Calculated properties

Formula	Symmetry	Functional	Remark	ΔH_f [eV atom⁻¹]	lab value
YLuAl2O6	P4/mmm, No. 123	OFR2	-	-3.26	-
ZrTiCrC	P-6m2, No. 187	SevenNet-l3i5 (machine-learned potential)	doubtful: it relaxed to a cell whose proportions differ from the given one's by over 8%	-0.21	-
Mg4ZrAg5	P4/mmm, No. 123	DFT-HSE06	doubtful: it includes the strain energy of another functional's geometry	-0.17	-
RuRhP	F-43m, No. 216	DFT-PBEsol	-	-0.55	-
NaNbTe2	P-6m2, No. 187	DFT-r2SCAN	-	-0.75	-
Mn4Pt2ZnCu	C222	DFT-r2SCAN	-	-0.50	-
Pb2HgZn2Se5	R3m, No. 160	SevenNet-l3i5 (machine-learned potential)	-	-0.46	-
Na2Li2TiS2O2	C2/m, No. 12	SCAN	doubtful: it includes the strain energy of another functional's geometry	-1.87	-
dizirconium silicide	I4/mcm, No. 140	DFT-PBEsol	-	-0.85	formation enthalpy = -210 kJ/mol, or -0.724 eV/atom (298 K)
Ru3IrNiAl5	P4mm, No. 99	DFT-PBEsol	-	-0.73	-
FePt4Pd3	I4/mmm, No. 139	revTPSS	-	-0.12	-
PbCdSn2S4	I4/mmm, No. 139	DFT-PBEsol	-	-0.48	-
MgLaPt2Al2	P-3m1, No. 164	DFT-HSE06	-	-1.07	-
Tl2AsGeH	P21/m, No. 11	vdW-DF-cx	doubtful: it includes the strain energy of another functional's geometry	0.10	-
Mg2LaTaO6	C2/m, No. 12	DFT-r2SCAN	-	-3.14	-
Ni3Co4Ag	Cm	DFT-PBEsol	-	0.14	-